When LaCoGe3 [I4mm, tetragonal] (crystal structure from r2SCAN) is calculated with HSE06 + Boltzmann transport with a constant relaxation time (remark: the same calculation in r2SCAN missed its lab check on Hall coefficients for a constant mean free path), the ordinary weak-field Hall coefficient at 295 K (negative if electron-like) (field along a) is 0.648 ×10⁻¹⁰ m³/C, the ordinary weak-field Hall coefficient at 295 K (negative if electron-like) (field along c) is 0.859 ×10⁻¹⁰ m³/C and the ordinary weak-field Hall coefficient at 295 K (negative if electron-like) (averaged over directions) is 0.718 ×10⁻¹⁰ m³/C.
We ran r2SCAN+SOC + Boltzmann transport with a constant mean free path on La2Al2I [P63/mmc, hexagonal] (crystal structure from r2SCAN) (remark: the same calculation in r2SCAN missed its lab check; without dispersion, so weakly bound layers or chains may lie too far apart; the mean Hall coefficient's sign depends on the scattering that is assumed; so anisotropic that a polycrystal's value can lie far from the mean) and found that its ordinary weak-field Hall coefficient at 295 K (negative if electron-like) (field along a) is 1.99 ×10⁻¹⁰ m³/C, its ordinary weak-field Hall coefficient at 295 K (negative if electron-like) (field along c) is -3.38 ×10⁻¹⁰ m³/C and its ordinary weak-field Hall coefficient at 295 K (negative if electron-like) (averaged over directions) is 0.199 ×10⁻¹⁰ m³/C.
When ScPtGa [Pnma] (r2SCAN structure, axes b < a < c) is calculated with r2SCAN + Boltzmann transport with a constant mean free path (remark: this method missed its lab check; a component's sign depends on the scattering that is assumed; the bands' parts of the mean Hall coefficient nearly cancel, so unequal scattering could change even its sign; so anisotropic that a polycrystal's value can lie far from the mean), the ordinary weak-field Hall coefficient at 295 K (negative if electron-like) (field along a) is 3.30 ×10⁻¹⁰ m³/C, the ordinary weak-field Hall coefficient at 295 K (negative if electron-like) (field along b) is -0.177 ×10⁻¹⁰ m³/C, the ordinary weak-field Hall coefficient at 295 K (negative if electron-like) (field along c) is -0.766 ×10⁻¹⁰ m³/C and the ordinary weak-field Hall coefficient at 295 K (negative if electron-like) (averaged over directions) is 0.784 ×10⁻¹⁰ m³/C.
When SrPt3Al2 [P6/mmm, hexagonal] (crystal structure from r2SCAN) is calculated with HSE06 + Boltzmann transport with a constant mean free path (remark: the same calculation in r2SCAN missed its lab check; so anisotropic that a polycrystal's value can lie far from the mean), the ordinary weak-field Hall coefficient at 295 K (negative if electron-like) (field along a) is 4.16 ×10⁻¹⁰ m³/C, the ordinary weak-field Hall coefficient at 295 K (negative if electron-like) (field along c) is -8.49 ×10⁻¹⁰ m³/C and the ordinary weak-field Hall coefficient at 295 K (negative if electron-like) (averaged over directions) is -0.057 ×10⁻¹⁰ m³/C.